DFT results

crystal; theory; remark; In height above the top atomic layer in charge state +1 [Å]; net Bader charge of In in the +1 charge state [e]; total spin magnetization for charge state -1 [Bohr magnetons]; nearest-neighbor In–S distance in charge state -1 [Å]; In height above the top atomic layer in charge state -1 [Å]; net Bader charge of In in the -1 charge state [e]
In atom adsorbed on the surface of a freestanding 1T-SnS₂ monolayer; HSE; such sites, shapes and spins missed their lab check; 2.21; 0.78; 0.0; 2.92; 1.93; 0.69